According to harmonic transition-state theory on r²SCAN+rVV10//rev-vdW-DF2, the reaction Cu(acac)2* → Cu(CH3C(O)CHC(CH2)O)(acac)* + H* on Al-terminated θ-CuAl2(001) (acac: acetylacetonate) (remark: the same calculation in rev-vdW-DF2 missed its lab check on barriers; it probably has a faster way to split) has a log10 of the reactive sticking coefficient at 300 °C of 0.0.

According to r²SCAN+rVV10, the reaction La* + F* + HCOOH(g) → La(HCOO)* + HF(g) at a top La atom (originally bonded to 9 F) on LaF3 (0001) (1.33 nm² cell) (remark: not checked against measurements) has a reaction energy of the ligand's uptake of 0.00 eV.

At the ωB97X-D3(BJ) level, gaseous SO2Cl (name: chlorodioxosulfur) shows an energy of zero-point vibrations of 0.258 eV.

At the PBEsol + Landauer transport level, the asymmetrical tilt grain boundary Σ3 (552)/(112), rotation axis [1-10], in fcc Al (remark: the same calculation in r2SCAN missed its lab check) shows a specific resistance of 0.201 fΩ m², a mean electron reflection probability for incidence from the (552) grain of 21.9 %, a mean electron reflection probability for incidence from the (112) grain of 23.8 % and a Landauer conductance divided by cross-sectional area of 1.138 ×10¹⁵ S/m².

At the ωB97M-V//ωB97X-D3(BJ) level, gaseous Ru(EtCp)(dmpd) (name: (2,4-dimethylpentadienyl)(ethylcyclopentadienyl)ruthenium (DER)) (remark: not checked against measurements; the ion is at best metastable) shows an adiabatic electron affinity (rearranged anion) of -0.53 eV and a vertical electron detachment energy of the rearranged anion of 1.10 eV.

According to ωB97M-V//ωB97X-D3(BJ), gaseous InMe(AsH3) (name: (arsine)(methyl)indium) (remark: more diffuse functions might bind the anion more) has a negative-ion energy change on relaxing from the neutral's geometry of -0.01 eV.

According to ωB97M-V//ωB97X-D3(BJ), the gas-phase dissociative ionization e⁻ + AlH(SiMe3) → AlH + SiMe3⁺ + 2 e⁻ (remark: not checked against measurements) has a thermodynamic threshold (T = 0 K) of 7.43 eV.

According to r²SCAN+rVV10//rev-vdW-DF2, the loss of one H atom from adsorbed NHNH to the Mo(111) surface, leaving NHN* and H* (remark: the same calculation in rev-vdW-DF2 missed its lab check) has an activation energy from the adsorbed reactant of 0.70 eV and a transition-state level on the energy profile, with the gas-phase reactant as zero of -2.59 eV.

According to HSE06 ΔSCF on r²SCAN geometries, an In atom (neighbours O at 2.10, 2.13, 2.15, 2.17 and 2.44 Å; nearest metal Zn at 2.90 Å; 2.28 Å from the defect) at an O vacancy (charge +2; the missing O was bonded to 4 In; nearest metals In at 2.3 Å, In at 2.4 Å, In at 2.5 Å, In at 2.6 Å and In at 3.6 Å) in a-InGaZnO (In:Ga:Zn = 3:1:1) (remark: not checked against measurements; a learned potential made the glass; without the cell's charged background, about 0.2 eV higher per unit of positive charge) has an In 3d binding energy relative to the average for indium in the defect-free film of 0.88 eV.

According to DFT (LDA), monoclinic (P21/c) HfO2 with Pb on 3.12% of the cation sites and compensating vacancies on 1.56% of the O sites (stress-free, one quasi-random Hf31PbO63 cell) (remark: not checked against measurements) has an energy relative to the polar orthorhombic Pca2_1 phase of -34.7 meV per formula unit.

According to RPBE//r²SCAN+rVV10, the reaction O-H* + InMe3 → O-InMe2* + CH4 (first ligand exchange) on a-SiO2 surface with an areal OH density of 4.1 × 10¹⁴ cm⁻² (1.45 nm² cell) (remark: r2SCAN+rVV10 missed its lab check on barriers; one patch of a glass that a learned potential made) has a barrier height ΔE‡ referenced to the adsorbed reactant state of 0.47 eV, an E(TS) − E(separated reactants) of 0.48 eV and a reverse barrier from the adsorbed products of 1.77 eV.

At the r²SCAN+rVV10 level, a shorted capacitor of tetragonal (P4mm) PbTiO3 (001) between SrO-ended SrRuO3(001) electrodes (17 cation planes thick, ending in TiO2, cubic perovskite SrRuO3 strained to fit the film, abrupt single-domain model, with Zr in place of all the outermost cations at its top interface, polarized toward the top interface) (remark: not checked against measurements; sensitive to spin; a band edge is near the Fermi level in r2SCAN+rVV10, so carriers may spill into the film) shows an out-of-plane E-field in the film (negative if depolarizing) of -4.6 MV/cm.